DFT results

Crystal, Symmetry, Case, Theory, Result, observed
La₂AlGaO₆, "R3̄, no. 148", -, DFT-PBEsol, volume 11.3 Å³/atom, -
MnP-type NiSi, "Pnma, no. 62", "(001) face, film thickness 8.2 Å", vdW-DF-C09, work function 4.33 eV, NiSi (Pnma): work function 4.84 eV (approximate value)